- CrVO4-type PVO4: r²SCAN+D3(BJ)-ATM (remark: not the ground state) total magnetic moment per atom 0.3 Bohr magnetons per atom
- Rb2Mn2NiO4 [C2/c]: DFT-r2SCAN total magnetic moment per atom 0.0 Bohr magnetons per atom
- monoclinic Li2MnO3, +1.6% axial strain along [010] at fixed cross-section: PBE+U total magnetic moment per atom 0.0 Bohr magnetons per atom
- C14 Laves phase NbFe2, (0001) biaxial strain, ε∥ = -4.5%, ε⊥ = 0: DFT-PBEsol total magnetic moment per atom 0.1 Bohr magnetons per atom
- CuIn2SnO6 [P-6m2], at a pressure of 5 GPa: DFT (LDA) total magnetic moment per atom 0.1 Bohr magnetons per atom
- ZrCrN2 [P-6m2], cell parameters taken from ZrWN2: DFT-PBE total magnetic moment per atom 0.8 Bohr magnetons per atom
- W2Ir3Co3 [Amm2]: TPSS total magnetic moment per atom 0.2 Bohr magnetons per atom
- FeCSe3 [R-3c]: DFT-r2SCAN total magnetic moment per atom 0.4 Bohr magnetons per atom